Calculated properties

RPBE//rev-vdW-DF2 run on the reaction cyclo[CH(SiCl3)CHCHCHCH]* → cyclo[CH(SiCl2)CHCHCHCH]* + Cl* on Si-terminated Mo5Si3(110) finished: E_TS − E_IS, with the adsorbed reactant as initial state = 1.32 eV, TS energy vs. gas-phase reactant = 1.03 eV
r²SCAN run on polar orthorhombic hafnium oxide (space group Pca21), N at the O position, 3-fold Hf-coordinated O site, mean distance 2.10 Å, total magnetic moment 0 μB for q = +3 and 1 μB for q = +2 (remark: it has rearranged away from the named sites; from an extrapolated curve; such values missed their lab check) finished: relaxation energy in charge state +3, from the equilibrium geometry of charge state +2 = 1.73 eV